Computed values

BEEF-vdW predicts that the (001) face of NiSiO₃ (C2/c) (4.9 Å film) has a vacuum work function of 6.07 eV.
BEEF-vdW gives the (100) face of RuTi₂ (I4/mmm) (7.6 Å film) a vacuum work function of 3.81 eV.
rev-vdW-DF2 gives the (11-20) surface of SnTe2 (P-3m1) (10.7 Å film) a vacuum work function of 4.88 eV.
DFT (PBEsol) predicts that the (100) face of Ag₈Sb (I4/mmm) (17.4 Å film) has a vacuum work function of 4.16 eV.
r2SCAN meta-GGA gives the (001) face of Sn₂Au₃Pd₂ (C2/m) (7.7 Å film) a vacuum work function of 4.46 eV.
r2SCAN+rVV10 gives the (001) face of Ni₆Ir₂Mn (P1̄) (5.4 Å film) (remark: not the ground state) a vacuum work function of 4.44 eV.
HSE06 hybrid DFT predicts that the (110) surface of Fe4Co3PtNi2 (P4mm) (8.0 Å film) has a vacuum work function of 4.75 eV.
HSE06 hybrid DFT predicts that the (010) surface of Sc5SeS5 (P-1) (10.9 Å film) (remark: doubtful) has a vacuum work function of 3.27 eV.
r2SCAN+rVV10 predicts that the (001) face of In₂Ti₄C (I4₁/amd) (6.4 Å film) has a vacuum work function of 4.05 eV.
DFT (PBEsol) gives a (001) film of GdP (about 8 Å thick, with Y for the outermost Gd) a vacuum work function of 3.90 eV.
r2SCAN meta-GGA predicts that the (001) face of MoNb₂Ge₆ (C222) (20.1 Å film) has a vacuum work function of 4.16 eV.
BLYP gives the (110) surface of Mg3ScNi4 (P4/mmm) (10.9 Å film) a vacuum work function of 3.08 eV.
HSE06 hybrid DFT gives the (100) face of Ga₂Ni₅Fe (I4/mmm) (5.5 Å film) (remark: doubtful) a vacuum work function of 4.31 eV.
DFT (PBEsol) predicts that the (11-20) surface of Co3Pt2NiSi3 (P3m1) (5.7 Å film) has a vacuum work function of 4.97 eV.
r2SCAN meta-GGA gives the (110) face of Ru₅TaTi₄ (P4/mmm) (6.5 Å film) a vacuum work function of 4.62 eV.
BLYP predicts that a slab cut parallel to the (112̄0) plane of IrLaAs₂ (about 10 Å thick (on the ordered crystal's own axes), with Y for the outermost La) has a vacuum work function of 3.63 eV.